formula & theory & boundary energy [J/m²] \\
\hline
a Σ17(530) grain boundary in Cu & r²SCAN (VASP, on a learned potential's structure, cutoff ev: 450, mesh ang: 32) & 0.958 \\